Calculated properties

Cu2HgSiSeS3 (#8) by r²SCAN => magnetic moment per atom 0.00 μ_B/atom
Bi3ScS6 (#11) by HSE => magnetic moment per atom 0.00 μ_B/atom
Li2Ni3AlO6 (#5) by r²SCAN+U => magnetic moment per atom 0.00 μ_B/atom
Hg3TeS2 (#43) by r²SCAN+rVV10 => magnetic moment per atom 0.00 μ_B/atom
RhAl5 (#140) by r²SCAN => magnetic moment per atom 0.00 μ_B/atom
KPd2O3 (#166) by r²SCAN => magnetic moment per atom 0.00 μ_B/atom
Zr3ZnB (Cmcm) by r²SCAN => magnetic moment per atom 0.00 μ_B/atom
YCuSi (#194) by GGA-PBEsol => magnetic moment per atom 0.00 μ_B/atom
Sr4SeS3 (#221) by HSE => magnetic moment per atom 0.00 μ_B/atom
lithium hexafluoroplumbate (#162) by PBE0 => magnetic moment per atom 0.00 μ_B/atom
Li2CoIn8 (#123) by r²SCAN => magnetic moment per atom 0.00 μ_B/atom
PtTe (P42/mmc) by r²SCAN => magnetic moment per atom 0.00 μ_B/atom
ZrVAs (#139) by r²SCAN => magnetic moment per atom 0.00 μ_B/atom
strontium hexaaluminate (#186) by r²SCAN => magnetic moment per atom 0.00 μ_B/atom
HfTa3C4 (#65) by r²SCAN => magnetic moment per atom 0.00 μ_B/atom
Gd3FeO6 (#36) by r²SCAN (remark: the magnetic order is undecided) => magnetic moment per atom 0.90 μ_B/atom
Ac2MnO5 (#62) by r²SCAN => magnetic moment per atom 0.00 μ_B/atom
TaAu4 (#87) by r²SCAN => magnetic moment per atom 0.00 μ_B/atom
HfZrTi2P2 (#107) by r²SCAN => magnetic moment per atom 0.00 μ_B/atom
AcFeO3 (#221) by r²SCAN+U => magnetic moment per atom 0.00 μ_B/atom
Sr4In3Ge (#25) by r²SCAN => magnetic moment per atom 0.00 μ_B/atom
Cu3Ga3SnSe8 (#81) by r²SCAN => magnetic moment per atom 0.00 μ_B/atom
La2InSb4 (#115) by GGA-PBEsol => magnetic moment per atom 0.00 μ_B/atom
In3SnI5 (#19) by r²SCAN+rVV10 => magnetic moment per atom 0.00 μ_B/atom
V2CuC (P63/mmc) by r²SCAN => magnetic moment per atom 0.00 μ_B/atom
Ca7Bi3O2 (#65) by vdW-DF-cx => magnetic moment per atom 0.00 μ_B/atom
Fe5Pd7 (#123) by r²SCAN => magnetic moment per atom 1.53 μ_B/atom
Sr6Y2Al4O15 (#5) by r²SCAN => magnetic moment per atom 0.00 μ_B/atom
Y3TiN4 (#65) by r²SCAN => magnetic moment per atom 0.00 μ_B/atom
Ba5SbI4 (I4/m) by r²SCAN => magnetic moment per atom 0.00 μ_B/atom
BaPrBi (#139) by r²SCAN (remark: 4f moments left out; the magnetic order is undecided) => magnetic moment per atom 0.23 μ_B/atom
Cs3FeO3 (P21/c) by r²SCAN => magnetic moment per atom 0.00 μ_B/atom